## vertical WS2/WSeS heterostructure of monolayers
r²SCAN+rVV10 with HSE06 band edges results
remark: this method failed a lab check: barrier for holes
Ev(WSeS) - Ev(WS2): -0.0542 eV

## cubic V4Ga2C (#227)
r²SCAN results
E_f: -0.36 eV per atom